r2SCAN+rVV10 gives C8H12O6P2 in P21/c an average Bader charge of C of -0.20 e, an average Bader charge of H of 0.27 e, an average Bader charge of P of 3.64 e and an average Bader charge of O of -1.49 e. r2SCAN+U+rVV10 shifted to the HSE06 gap gives FeAuI4 in I-4 a calculated offset of the absorption onset above the band gap of 0.10 eV, a direct absorption onset at α = 10 μm⁻¹ of 2.01 eV, a coefficient of direct absorption for 589 nm light of 29 per μm and a photovoltaic efficiency limit of a 0.5 μm film from direct optical transitions of 24.1 %. r²SCAN predicts that Ti2TaRh3 in P4/mmm has an interband contribution to ε2 at 0.5 eV of 76, an interband contribution to ε2 at 0.75 eV of 45, an interband contribution to ε2 at 1 eV of 32, an interband contribution to ε2 at 1.25 eV of 28, an interband contribution to ε2 at 1.5 eV of 27 and an interband contribution to ε2 at 2 eV of 24. HSE predicts that KAlVBr6 in P-31c has a calculated bandgap energy of 3.61 eV.